At the r²SCAN level, interstitial H close to the interface of Al2O3 on the In-terminated (001) surface of InP (0.3 Å into the InP from interface 2, the lower cation-terminated (001) face of InP against Al2O3, bonded to 1 O at charge +1, bonded to 1 O at charge -1) (remark: one site in one model; one charge is only metastable; includes a wider rearrangement of the stack; the H stays a proton, with its electrons on the stack's own atoms; the same calculation in HSE06 missed its lab check) shows a defect transition level (+1/0) above EV of InP of 1.29 eV.